Calculated properties

surface-hydroxylated anatase TiO2(001) (4.7 OH_t/nm²), surface Ti atom (bonded to 6 O; 1.5 Å below the adsorbate-free surface's top heavy atom) beside intact adsorbed HfI4, adsorbate coverage of 0.78 per nm²; PBEsol ΔSCF on r2SCAN+rVV10 geometries (remark: its lab check passed, but had no case like this; the real surface's full reconstruction is left out; its calibration, in a metal, may not carry over; less sure, as electrons probably drifted into a level that the hole pulls down; less sure for a transition metal in a compound); BE(Ti 2p3/2) relative to E_vac of the surface prior to adsorption (single-line experimental calibration): 463.20 eV